Computed values

formula; space group; system; method; remark; E_vac − E_CBM [eV]; observed
1T-HfS2; P-3m1; sheet, 2 layers; PBE0@PBE; -; 4.51; -
Li2TaNbO6; R-3, #148; (11-20) facet, 10.3 Å thick film; HSE06@PBE; -; 3.13; -
3R-MoS2; -; isolated sheet, layer count 3; HSE06@PBE; doubtful; 3.82; MoS2 (P63/mmc): electron affinity = 4 eV
Al2O3; -; (0001) film, about 13 Å thick; DFT (PBEsol); -; 1.69; -
TiO2; Pnma, #62; (001) facet, 18.0 Å thick film; WC; -; 3.80; TiO2 (phase not stated): electron affinity = 4 eV
ordered InP0.5As0.5; R3m, #160; (11-20) facet, 4.3 Å thick film; PW91; -; 3.64; -
MgSiN2; P3m1, #156; (11-20) facet, 6.2 Å thick film; DFT (PBEsol); -; 3.12; -
MoSTe; R3m, #160; isolated sheet, 1-layer; HSEsol; doubtful; 3.23; -